Computed values

Formula & Symmetry & Case & Method & Remark & Result \\
\hline
BaBi2O6 & Fddd & electrons & r2SCAN with spin–orbit coupling & - & Seebeck coefficient at 300 K (doping 1e+18 per cm³) -396 μV/K; Seebeck coefficient at 300 K (doping 1e+19 per cm³) -207 μV/K; Seebeck coefficient at 300 K (doping 1e+20 per cm³) -66 μV/K \\
BaMgTe$_{2}$O$_{7}$ & Ama2 & holes & r2SCAN with spin–orbit coupling & - & Seebeck coefficient at 300 K (doping 1e+18 per cm³) 655 μV/K; Seebeck coefficient at 300 K (doping 1e+19 per cm³) 457 μV/K; Seebeck coefficient at 300 K (doping 1e+20 per cm³) 260 μV/K; Seebeck coefficient at 300 K (doping 1e+21 per cm³) 70 μV/K \\
LiSrB3S6 & Cc & electrons & HSE06 with spin–orbit coupling & - & Seebeck coefficient at 300 K (doping 1e+18 per cm³) -692 μV/K; Seebeck coefficient at 300 K (doping 1e+19 per cm³) -494 μV/K; Seebeck coefficient at 300 K (doping 1e+20 per cm³) -295 μV/K; Seebeck coefficient at 300 K (doping 1e+21 per cm³) -95 μV/K \\
CaZnTi$_{2}$O$_{6}$ & C2/c & conduction electrons & r2SCAN with spin–orbit coupling & - & Seebeck coefficient at 300 K (doping 1e+18 per cm³) -746 μV/K; Seebeck coefficient at 300 K (doping 1e+19 per cm³) -548 μV/K; Seebeck coefficient at 300 K (doping 1e+20 per cm³) -350 μV/K; Seebeck coefficient at 300 K (doping 1e+21 per cm³) -154 μV/K \\
Mg2SnSiN4 & I-42m & holes & HSE06 with spin–orbit coupling & - & Seebeck coefficient at 300 K (doping 1e+18 per cm³) 632 μV/K; Seebeck coefficient at 300 K (doping 1e+19 per cm³) 434 μV/K; Seebeck coefficient at 300 K (doping 1e+20 per cm³) 236 μV/K; Seebeck coefficient at 300 K (doping 1e+21 per cm³) 58 μV/K \\
BiGa2S4 & P4/nnc & holes & r2SCAN with spin–orbit coupling & - & Seebeck coefficient at 300 K (doping 1e+18 per cm³) 667 μV/K; Seebeck coefficient at 300 K (doping 1e+19 per cm³) 469 μV/K; Seebeck coefficient at 300 K (doping 1e+20 per cm³) 276 μV/K; Seebeck coefficient at 300 K (doping 1e+21 per cm³) 111 μV/K \\
CeHf$_{3}$O$_{8}$ & P-1 & conduction electrons & r2SCAN with spin–orbit coupling & The electrons are so heavy that they may hop rather than move in bands, which the calculation assumes & Seebeck coefficient at 300 K (doping 1e+18 per cm³) -818 μV/K; Seebeck coefficient at 300 K (doping 1e+19 per cm³) -620 μV/K; Seebeck coefficient at 300 K (doping 1e+20 per cm³) -421 μV/K; Seebeck coefficient at 300 K (doping 1e+21 per cm³) -217 μV/K \\
Zn$_{2}$GeO$_{4}$ & R-3 & holes & r2SCAN with spin–orbit coupling & The holes are so heavy that they may hop rather than move in bands, which the calculation assumes & Seebeck coefficient at 300 K (doping 1e+18 per cm³) 765 μV/K; Seebeck coefficient at 300 K (doping 1e+19 per cm³) 567 μV/K; Seebeck coefficient at 300 K (doping 1e+20 per cm³) 369 μV/K; Seebeck coefficient at 300 K (doping 1e+21 per cm³) 176 μV/K \\
NaSr$_{3}$TaO$_{6}$ & R-3c & conduction electrons & r2SCAN with spin–orbit coupling & - & Seebeck coefficient at 300 K (doping 1e+18 per cm³) -633 μV/K; Seebeck coefficient at 300 K (doping 1e+19 per cm³) -435 μV/K; Seebeck coefficient at 300 K (doping 1e+20 per cm³) -243 μV/K; Seebeck coefficient at 300 K (doping 1e+21 per cm³) -85 μV/K \\
KH$_{3}$PO$_{3}$F & P2$_{1}$/c & holes & r2SCAN with spin–orbit coupling & The holes are so heavy that they may hop rather than move in bands, which the calculation assumes & Seebeck coefficient at 300 K (doping 1e+18 per cm³) 744 μV/K; Seebeck coefficient at 300 K (doping 1e+19 per cm³) 546 μV/K; Seebeck coefficient at 300 K (doping 1e+20 per cm³) 347 μV/K; Seebeck coefficient at 300 K (doping 1e+21 per cm³) 146 μV/K \\
TlYS$_{2}$ & R-3m & conduction electrons & r2SCAN with spin–orbit coupling & - & Seebeck coefficient at 300 K (doping 1e+18 per cm³) -612 μV/K; Seebeck coefficient at 300 K (doping 1e+19 per cm³) -414 μV/K; Seebeck coefficient at 300 K (doping 1e+20 per cm³) -221 μV/K; Seebeck coefficient at 300 K (doping 1e+21 per cm³) -66 μV/K \\
TiS3 & Cmcm & electrons & HSE06 with spin–orbit coupling & - & Seebeck coefficient at 300 K (doping 1e+18 per cm³) -504 μV/K; Seebeck coefficient at 300 K (doping 1e+19 per cm³) -309 μV/K; Seebeck coefficient at 300 K (doping 1e+20 per cm³) -134 μV/K; Seebeck coefficient at 300 K (doping 1e+21 per cm³) -37 μV/K \\
Cu2WS4 & P-42m & holes & r2SCAN with spin–orbit coupling & - & Seebeck coefficient at 300 K (doping 1e+18 per cm³) 613 μV/K; Seebeck coefficient at 300 K (doping 1e+19 per cm³) 417 μV/K; Seebeck coefficient at 300 K (doping 1e+20 per cm³) 236 μV/K; Seebeck coefficient at 300 K (doping 1e+21 per cm³) 91 μV/K \\
ε-VO(PO$_{4}$) & Cc & conduction electrons & r2SCAN with spin–orbit coupling & - & Seebeck coefficient at 300 K (doping 1e+18 per cm³) -647 μV/K; Seebeck coefficient at 300 K (doping 1e+19 per cm³) -450 μV/K; Seebeck coefficient at 300 K (doping 1e+20 per cm³) -264 μV/K; Seebeck coefficient at 300 K (doping 1e+21 per cm³) -137 μV/K \\
Rb2S3 & Cmc21 & holes & HSE06 with spin–orbit coupling & - & Seebeck coefficient at 300 K (doping 1e+18 per cm³) 697 μV/K; Seebeck coefficient at 300 K (doping 1e+19 per cm³) 499 μV/K; Seebeck coefficient at 300 K (doping 1e+20 per cm³) 302 μV/K; Seebeck coefficient at 300 K (doping 1e+21 per cm³) 110 μV/K \\
K2Ni3S4 & Fddd & holes & HSE06 with spin–orbit coupling & - & Seebeck coefficient at 300 K (doping 1e+18 per cm³) 645 μV/K; Seebeck coefficient at 300 K (doping 1e+19 per cm³) 447 μV/K; Seebeck coefficient at 300 K (doping 1e+20 per cm³) 249 μV/K; Seebeck coefficient at 300 K (doping 1e+21 per cm³) 64 μV/K \\